{"compound": "Sr3Ni2Zn2P4", "space_group": "P-3m1, #164", "method": "r2SCAN", "mean Bader charge (Sr) [e]": 1.40, "mean Bader charge (Ni) [e]": -0.21, "mean Bader charge (Zn) [e]": 0.62, "mean Bader charge (P) [e]": -1.26}
{"compound": "SrCaCuZn", "space_group": "R3m, #160", "method": "r2SCAN+rVV10", "field gradient Vzz (Zn) [×10²¹ V/m²]": 5.76, "field gradient's asymmetry (Zn)": 0.00, "quadrupole coupling size (Zn) [MHz]": 17.0, "highest NQR line (Zn) [MHz]": 5.10}
{"compound": "Y2RuPt", "space_group": "P4/mmm, #123", "method": "r2SCAN", "remark": "metallic, and in good metals electrons carry most of the heat", "bulk over shear modulus": 2.61, "longitudinal sound speed [km/s]": 4.36, "transverse sound speed [km/s]": 2.20, "mean sound speed [km/s]": 2.46, "Debye temperature [K]": 269, "minimum lattice thermal conductivity [W/(m K)]": 0.66}
{"compound": "Y8RhAu2", "space_group": "C2/m, #12", "method": "r2SCAN", "resistivity times mean free path along worst axis [×10⁻¹⁶ Ω m²]": 42.2, "spin polarisation of current [%]": 23}
{"compound": "La2RuIr3P4", "space_group": "P-4m2, #115", "system": "193Ir Mössbauer parameters", "method": "r2SCAN", "mean isomer shift against Ir metal [mm/s]": 0.12}
{"compound": "C17H11MnN5S2", "space_group": "C2/c, #15", "method": "r2SCAN+rVV10 shifted to the HSE06 gap", "calculated onset above band gap [eV]": 0.97, "onset of direct absorption at 10 per μm [eV]": 4.28, "direct absorption at 589 nm [per μm]": 0.00, "efficiency of an ideal solar cell 0.5 μm thick by direct absorption [%]": 1.5}
{"compound": "Sr2ZnBiN", "space_group": "P21/m, #11", "method": "r2SCAN shifted to the HSE06 gap + spin-orbit coupling", "calculated onset above band gap [eV]": 0.26, "onset of direct absorption at 10 per μm [eV]": 1.87, "direct absorption at 589 nm [per μm]": 21, "efficiency of an ideal solar cell 0.5 μm thick by direct absorption [%]": 16.3}
{"compound": "CdSe6Br2", "space_group": "C2/m, #12", "method": "r2SCAN+rVV10", "hole mass (at 25° from the normal to the ab plane) [m_e]": 2.1, "hole mass (along b) [m_e]": 3.0, "hole mass (at 2° from [10−1]) [m_e]": 4.9}